First-principles data

Within HSE, near-interface V_N, Si₃N₄ on the polar faces of Al₀.₂₅Ga₀.₇₅N (0.8 Å into the Al₀.₂₅Ga₀.₇₅N from interface 2 (N-face (000-1) Al₀.₂₅Ga₀.₇₅N against Si₃N₄), site bonded to 3 Ga + 1 Si) (remark: one site in one model; shallow levels aren't counted) is found to have a stable charge state at the VBM of Al₀.₂₅Ga₀.₇₅N of 3 e and a stable charge state for the Fermi level at the Al₀.₂₅Ga₀.₇₅N conduction band minimum of -1 e.